First-principles data

Task: estimate the DFT-r2SCAN result for W18Si36C (space group Pm) (no spin).
Answer: density 9.80 g/cm³, cohesive energy 6.02 eV/atom and states at Fermi level 0.079 per eV per atom

Task: estimate the DFT-r2SCAN result for SrCu₂GeS₄ (space group #121).
Answer: density 4.23 g/cm³, energy above competing phases 48 meV/atom and cohesive energy 4.06 eV/atom
As measured, SrCu2GeS4 (trigonal) has a density of 4 g/cm³ (directly measured density).

Q: What does r²SCAN+rVV10 give for AgIn₃Sb₂Te₂ (space group #115)?
A: The density is 5.79 g/cm³, the energy above competing phases is 12 meV/atom and the cohesive energy is 2.97 eV/atom.

Q: What does DFT-r2SCAN give for DyCu₃Ga₂ (space group #191)?
A: The density is 8.77 g/cm³, the energy above competing phases is 67 meV/atom and the states at Fermi level is 0.41 per eV per atom.

Task: estimate the r²SCANh result for Ca₁₆Sn₁₅O₄₆(CO₂) (space group #2).
Answer: density 5.38 g/cm³ and energy above competing phases 86 meV/atom

Q: What does r²SCAN+rVV10 give for Rb3CuSe2 (space group R-3c)?
A: The density is 3.56 g/cm³, the energy above competing phases is -4 meV/atom and the cohesive energy is 3.04 eV/atom.

Task: estimate the DFT-r2SCAN result for Ba₇Sn(BO₃)₆ (space group #148).
Answer: density 4.99 g/cm³, energy above competing phases -18 meV/atom and cohesive energy 6.22 eV/atom

Q: What does r²SCAN+rVV10 give for SrErAuSe3 (space group Cmcm)?
A: The density is 7.74 g/cm³ and the energy above competing phases is 58 meV/atom.

Task: estimate the r²SCAN+U result for SrNi₂(PO₄)₂ (space group #2).
Answer: density 4.37 g/cm³ and energy above competing phases -6 meV/atom

Task: estimate the DFT-r2SCAN result for alpha-Li₂IrO₃.
Answer: density 7.87 g/cm³, energy above competing phases -4 meV/atom and cohesive energy 4.69 eV/atom

Task: estimate the DFT-r2SCAN result for BiSc₂O₂ (space group #139).
Answer: density 6.42 g/cm³, energy above competing phases 22 meV/atom, cohesive energy 5.98 eV/atom and states at Fermi level 0.11 per eV per atom

Q: What does r²SCAN+rVV10 give for GaMoO₂ (space group #13)?
A: The density is 7.24 g/cm³, the energy above competing phases is 263 meV/atom, the cohesive energy is 5.18 eV/atom and the states at Fermi level is 0.16 per eV per atom.

Task: estimate the r²SCAN+rVV10 result for Hg₇In₃₂CrSe₂₄ (space group #1).
Answer: density 6.49 g/cm³, energy above competing phases 119 meV/atom, cohesive energy 2.86 eV/atom and states at Fermi level 0.15 per eV per atom

Task: estimate the r²SCAN+rVV10 result for In₂SnTe (space group #63).
Answer: density 6.87 g/cm³, energy above competing phases 151 meV/atom, cohesive energy 2.88 eV/atom and states at Fermi level 0.36 per eV per atom

Q: What does r²SCAN+rVV10 give for Ga(SH)S (space group Pca21)?
A: The density is 3.00 g/cm³, the energy above competing phases is 12 meV/atom and the cohesive energy is 3.43 eV/atom.

Task: estimate the DFT-r2SCAN result for Mn₄Fe₃Al (space group #123).
Answer: density 6.63 g/cm³, energy above competing phases 86 meV/atom, cohesive energy 3.83 eV/atom and states at Fermi level 0.71 per eV per atom

Q: What does r²SCAN+rVV10 give for Sr₃PbF₈ (space group #139)?
A: The density is 5.30 g/cm³, the energy above competing phases is 2 meV/atom and the cohesive energy is 5.19 eV/atom.

Q: What does DFT-r2SCAN give for Ba₃Hf₂O₇ (space group #139) (no spin)?
A: The density is 7.70 g/cm³ and the cohesive energy is 6.75 eV/atom.

Q: What does DFT-r2SCAN give for ThPdIn (space group P-62m)?
A: The density is 10.76 g/cm³, the energy above competing phases is -53 meV/atom, the cohesive energy is 4.96 eV/atom and the states at Fermi level is 0.48 per eV per atom.

Q: What does DFT-r2SCAN give for PrMgIn (space group #189)?
A: The density is 5.61 g/cm³, the energy above competing phases is -56 meV/atom and the states at Fermi level is 0.13 per eV per atom.

Q: What does r²SCAN+rVV10 give for pilsenite (Bi4Te3) (space group R-3m)?
A: The density is 8.32 g/cm³, the energy above competing phases is -8 meV/atom, the cohesive energy is 2.71 eV/atom and the states at Fermi level is 0.02 per eV per atom.
In experiments on Bi4Te3 (R-3m), the density is 8.45 g/cm³ (pilsenite).

Q: What does r²SCAN+U give for NaMnVO₄ (space group #62)?
A: The density is 3.70 g/cm³ and the energy above competing phases is -14 meV/atom.

Task: estimate the r²SCAN+D4 result for GeSb2Te4 (space group R3m).
Answer: density 6.22 g/cm³ and energy above competing phases 16 meV/atom
In experiments on GeSb2Te4 (stable, layered, R-3m), the density is 6.467 g/cm³ (calculated from lattice parameters).

Task: estimate the r²SCAN+rVV10 result for C₆O₃N₆ (space group #176).
Answer: density 1.65 g/cm³, energy above competing phases 245 meV/atom and cohesive energy 5.76 eV/atom

Task: estimate the DFT-r2SCAN result for gamma2-Mn₅Al₈.
Answer: density 4.33 g/cm³, energy above competing phases 107 meV/atom, cohesive energy 3.63 eV/atom and states at Fermi level 0.41 per eV per atom

Q: What does DFT-r2SCAN give for Y₃Pd₂Si₃ (space group #63)?
A: The density is 5.96 g/cm³, the energy above competing phases is 3 meV/atom, the cohesive energy is 5.34 eV/atom and the states at Fermi level is 0.30 per eV per atom.

Task: estimate the r²SCANh result for In₄Se₃S₂ (space group #12).
Answer: density 5.69 g/cm³ and energy above competing phases 104 meV/atom

Q: What does r²SCAN+rVV10 give for ThB4 (space group P4/mbm)?
A: The density is 8.45 g/cm³, the energy above competing phases is -139 meV/atom, the cohesive energy is 6.98 eV/atom and the states at Fermi level is 0.21 per eV per atom.
Measurements on it find a density of 8.45 g/cm³ (tetragonal) and a cohesive energy of 6.38 eV per atom (tetragonal, atomization energy from thermochemical data at 298 K).

Task: estimate the BEEF-vdW result for cubic Laves phase GdNi₂.
Answer: density 9.50 g/cm³, energy above competing phases -34 meV/atom and states at Fermi level 0.39 per eV per atom

Task: estimate the r²SCAN+rVV10 result for CsHgBi (space group P63/mmc).
Answer: density 7.16 g/cm³, energy above competing phases -34 meV/atom, cohesive energy 1.75 eV/atom and states at Fermi level 0.07 per eV per atom

Task: estimate the DFT-r2SCAN result for Ba6IrO2 (space group C2/c).
Answer: density 4.36 g/cm³, energy above competing phases 57 meV/atom, cohesive energy 4.07 eV/atom and states at Fermi level 0.48 per eV per atom

Task: estimate the DFT-r2SCAN result for ZnMnCr₄S₈ (space group #216).
Answer: density 3.83 g/cm³, energy above competing phases 1 meV/atom and cohesive energy 4.11 eV/atom